formula  symmetry  theory  distance between the nearest barium and magnesium atoms [Å]  distance between the nearest barium and strontium atoms [Å]
Ba6SrMg5  Immm  r2SCAN  3.74  4.02